{"compound": "c-Si", "system": "substitutional In dopant (In_Si), 1 in 32", "method": "MACE-MPA-0 (machine-learned potential)", "ΔE_sub [eV]": 1.14}
{"compound": "ZnO", "system": "(110) film, about 9 Å thick, with Ni for the outermost Zn", "method": "DFT (LDA)", "workfunction [eV]": 5.73}
{"compound": "CsLaNF", "space_group": "R3m", "method": "PET-MAD-S 1.6+D3(BJ) (machine-learned potential)", "lowest optical phonon frequency at Γ (imaginary shown as negative) [1/cm]": 49.49}
{"compound": "SnGeSb4Te8", "space_group": "C2/m", "system": "sheet, 1 layer", "method": "DFT (PBE)", "electron affinity χ [eV]": 3.91}
{"compound": "C14 CaMg2", "system": "neutral missing Mg atom (v_Mg) (6-fold site), 36-atom cell, Mg-rich", "method": "DFT (PBEsol)", "remark": "doubtful", "formation energy [eV]": 1.01}
{"compound": "Ba2AlTaO6", "space_group": "P4/mmm, no. 123", "system": "Si dopant on an Al site (Si_Al), 1 in 4", "method": "DFT (PBE)", "remark": "doubtful", "net spin magnetization integrated over the cell [Bohr magnetons]": 0.110, "maximum site-projected spin moment [Bohr magnetons]": 0.022}
{"compound": "(11-20) In2CS surface", "space_group": "R3m, no. 160", "system": "5.8 Å film", "method": "PBE0", "theoretical electronic band gap [eV]": 1.66}
{"compound": "(001) Al2Si2O7 surface", "space_group": "C2/c, no. 15", "system": "4.4 Å film", "method": "DFT (PBE)", "remark": "doubtful: it includes the strain energy of another functional's geometry", "surface energy per unit area [J/m²]": 1.41}
{"compound": "(11-20) MgZn2Te3 surface", "space_group": "P3m1, no. 156", "system": "6.7 Å film", "method": "DFT (PBE)", "electron affinity χ [eV]": 3.49}
{"compound": "In4Ga2Al3Sb3As6", "space_group": "Cm, no. 8", "method": "DFT (PBEsol)", "crystallographic density D_x [g/cc]": 5.088, "mean nearest-neighbour distance [Å]": 2.542, "lattice constant a [Å]": 7.344, "unit-cell parameter b [Å]": 12.72, "unit cell dimension c [Å]": 10.44, "β (conventional cell) [deg]": 90.06}
{"compound": "Al4As3PO16", "space_group": "I-4, no. 82", "method": "DFT (PBEsol)", "crystallographic density D_x [g/cc]": 2.647, "mean nearest-neighbour distance [Å]": 1.677, "lattice constant a [Å]": 7.180, "unit cell dimension c [Å]": 15.08, "mean interatomic distance between arsenic and its 4 nearest neighbouring atoms [Å]": 1.699, "mean interatomic distance between phosphorus and its 4 nearest neighbouring atoms [Å]": 1.546}
{"compound": "(100) BiCuSeO surface", "space_group": "P4/nmm, no. 129", "system": "3.9 Å film", "method": "DFT (LDA)", "electron affinity χ [eV]": 3.77}